[DFT (PBEsol)] PdBa in P63/mmc: ω_ln = 7.5 meV, product λ⟨ω²⟩ of EPC constant and mean square phonon frequency = 9 meV²
[DFT (PBEsol)] InPb3Te4 in Pm-3m: ω_ln = 5.1 meV, intrinsic London penetration depth = 161 nm, clean-limit coherence length = 29 nm, superconducting gap anisotropy on the Fermi surface = 12 %, product λ⟨ω²⟩ of EPC constant and mean square phonon frequency = 50 meV²
[DFT (PBEsol)] Heusler Pd2LiSi: ω_ln = 13.6 meV, intrinsic London penetration depth = 32 nm, clean-limit coherence length = 916 nm, superconducting gap anisotropy on the Fermi surface = 79 %, product λ⟨ω²⟩ of EPC constant and mean square phonon frequency = 189 meV²
[DFT (PBEsol)] Ba2AlGeSi2 in P-6m2: ω_ln = 13.1 meV, intrinsic London penetration depth = 68 nm, clean-limit coherence length = 66 nm, superconducting gap anisotropy on the Fermi surface = 58 %, product λ⟨ω²⟩ of EPC constant and mean square phonon frequency = 261 meV²
[DFT (PBEsol)] PdSrC3 in P6/mmm: ω_ln = 20.4 meV, intrinsic London penetration depth = 53 nm, clean-limit coherence length = 2722 nm, product λ⟨ω²⟩ of EPC constant and mean square phonon frequency = 1403 meV²
[DFT (PBEsol)] LiCaCeIr3 in R3m: ω_ln = 7.6 meV, intrinsic London penetration depth = 100 nm, clean-limit coherence length = 126 nm, superconducting gap anisotropy on the Fermi surface = 65 %, product λ⟨ω²⟩ of EPC constant and mean square phonon frequency = 79 meV²
[DFT (PBEsol)] Zr2MoPd in P4/mmm: ω_ln = 15.5 meV, intrinsic London penetration depth = 55 nm, clean-limit coherence length = 963 nm, product λ⟨ω²⟩ of EPC constant and mean square phonon frequency = 141 meV²
[r2SCAN meta-GGA] Ir2As in Fm-3m: ω_ln = 13.7 meV, twice the first moment of the Eliashberg function α²F(ω) in r2SCAN = 66 meV²
[DFT (PBEsol)] PbLa3H in Pm-3m: ω_ln = 8.4 meV, intrinsic London penetration depth = 83 nm, clean-limit coherence length = 12 nm, superconducting gap anisotropy on the Fermi surface = 57 %, product λ⟨ω²⟩ of EPC constant and mean square phonon frequency = 1137 meV²
[DFT (PBEsol)] Pb2IrZr6 in P-62m: ω_ln = 9.6 meV, intrinsic London penetration depth = 71 nm, clean-limit coherence length = 71 nm, superconducting gap anisotropy on the Fermi surface = 47 %, product λ⟨ω²⟩ of EPC constant and mean square phonon frequency = 132 meV²
[DFT (PBEsol)] InOsSc2 in Fm-3m: ω_ln = 11.5 meV, product λ⟨ω²⟩ of EPC constant and mean square phonon frequency = 105 meV²
[DFT (PBEsol)] TaWSe2S2 in P-6m2: ω_ln = 13.6 meV, intrinsic London penetration depth = 119 nm, clean-limit coherence length = 25 nm, superconducting gap anisotropy on the Fermi surface = 148 %, product λ⟨ω²⟩ of EPC constant and mean square phonon frequency = 327 meV²
[DFT (PBEsol)] NiAs-type scandium monotelluride in P63/mmc: ω_ln = 13.1 meV, intrinsic London penetration depth = 71 nm, clean-limit coherence length = 3250 nm, product λ⟨ω²⟩ of EPC constant and mean square phonon frequency = 107 meV²
[DFT (PBEsol)] MoNbTe4 in Cm: ω_ln = 8.0 meV, intrinsic London penetration depth = 154 nm, clean-limit coherence length = 32 nm, superconducting gap anisotropy on the Fermi surface = 91 %, product λ⟨ω²⟩ of EPC constant and mean square phonon frequency = 146 meV²
[DFT (PBEsol)] HgCuSe2 in P-4m2: ω_ln = 7.4 meV, intrinsic London penetration depth = 66 nm, clean-limit coherence length = 364 nm, product λ⟨ω²⟩ of EPC constant and mean square phonon frequency = 102 meV²
[DFT (PBEsol)] PbHg3Mg4 in Im-3m: ω_ln = 6.6 meV, intrinsic London penetration depth = 30 nm, clean-limit coherence length = 812 nm, superconducting gap anisotropy on the Fermi surface = 25 %, product λ⟨ω²⟩ of EPC constant and mean square phonon frequency = 75 meV²
[DFT (PBEsol)] Li3Pb in Fm-3m: ω_ln = 11.9 meV, intrinsic London penetration depth = 41 nm, clean-limit coherence length = 1638 nm, product λ⟨ω²⟩ of EPC constant and mean square phonon frequency = 249 meV²
[DFT (PBEsol)] RaBaAu in R3m: ω_ln = 4.9 meV, product λ⟨ω²⟩ of EPC constant and mean square phonon frequency = 12 meV²
[DFT (PBEsol)] Lu2RuZn in Fm-3m: ω_ln = 11.1 meV, product λ⟨ω²⟩ of EPC constant and mean square phonon frequency = 59 meV²
[DFT (PBEsol)] BiLi in P4/mmm: ω_ln = 8.1 meV, intrinsic London penetration depth = 29 nm, clean-limit coherence length = 1160 nm, superconducting gap anisotropy on the Fermi surface = 39 %, product λ⟨ω²⟩ of EPC constant and mean square phonon frequency = 89 meV²
[DFT (PBEsol)] PtLaP in I41md: ω_ln = 13.4 meV, intrinsic London penetration depth = 93 nm, clean-limit coherence length = 343 nm, superconducting gap anisotropy on the Fermi surface = 91 %, product λ⟨ω²⟩ of EPC constant and mean square phonon frequency = 143 meV²
[r2SCAN meta-GGA] zinc-blende palladium hydride: ω_ln = 24.3 meV, intrinsic London penetration depth calculated with r²SCAN = 31 nm, clean-limit coherence length (r2SCAN) = 4709 nm, twice the first moment of the Eliashberg function α²F(ω) in r2SCAN = 1819 meV²
[DFT (PBEsol)] Ru4TcNb4Y in R-3m: ω_ln = 13.8 meV, intrinsic London penetration depth = 79 nm, clean-limit coherence length = 13 nm, superconducting gap anisotropy on the Fermi surface = 51 %, product λ⟨ω²⟩ of EPC constant and mean square phonon frequency = 300 meV²
[DFT (PBEsol)] BiPb2HgPd2 in Fmm2: ω_ln = 7.4 meV, intrinsic London penetration depth = 49 nm, clean-limit coherence length = 1456 nm, product λ⟨ω²⟩ of EPC constant and mean square phonon frequency = 37 meV²
[r2SCAN meta-GGA] AlMoB MAB phase: ω_ln = 31.8 meV, twice the first moment of the Eliashberg function α²F(ω) in r2SCAN = 382 meV²
[DFT (PBEsol)] Na2PtAg3 in R-3m: ω_ln = 9.9 meV, product λ⟨ω²⟩ of EPC constant and mean square phonon frequency = 24 meV²
[DFT (PBEsol)] SnNa in P4/mmm: ω_ln = 8.5 meV, intrinsic London penetration depth = 33 nm, clean-limit coherence length = 462 nm, superconducting gap anisotropy on the Fermi surface = 100 %, product λ⟨ω²⟩ of EPC constant and mean square phonon frequency = 60 meV²
[DFT (PBEsol)] Re3Nb3Si2B in P-62m: ω_ln = 19.8 meV, intrinsic London penetration depth = 100 nm, clean-limit coherence length = 34 nm, superconducting gap anisotropy on the Fermi surface = 30 %, product λ⟨ω²⟩ of EPC constant and mean square phonon frequency = 435 meV²
[DFT (PBEsol)] CuAgSe2 in P-4m2: ω_ln = 5.9 meV, intrinsic London penetration depth = 57 nm, clean-limit coherence length = 356 nm, superconducting gap anisotropy on the Fermi surface = 31 %, product λ⟨ω²⟩ of EPC constant and mean square phonon frequency = 74 meV²
[DFT (PBEsol)] Pb2Hg in I4/mmm: ω_ln = 4.4 meV, intrinsic London penetration depth = 36 nm, clean-limit coherence length = 233 nm, superconducting gap anisotropy on the Fermi surface = 30 %, product λ⟨ω²⟩ of EPC constant and mean square phonon frequency = 33 meV²
[DFT (PBEsol)] TlHgNa4Sb in R3m: ω_ln = 4.4 meV, intrinsic London penetration depth = 86 nm, clean-limit coherence length = 529 nm, product λ⟨ω²⟩ of EPC constant and mean square phonon frequency = 33 meV²
[DFT (PBEsol)] MoLi4B4 in P-3m1: ω_ln = 32.5 meV, intrinsic London penetration depth = 44 nm, clean-limit coherence length = 674 nm, superconducting gap anisotropy on the Fermi surface = 215 %, product λ⟨ω²⟩ of EPC constant and mean square phonon frequency = 969 meV²